First-principles data

vitreous SiO2, reaction Si-O + CH3OH → Si-OCH3 + H-O of one molecule with one Si-O bond, bond with the minimum transition-state energy among those sampled / r2SCAN on r2SCAN+rVV10 geometries (remark: barely checked against measurements; a learned potential made the glass; probably about 0.2 eV too low, to judge by coupled cluster on molecules) / activation barrier (from the molecule's lowest state beside the bond): 0.50 eV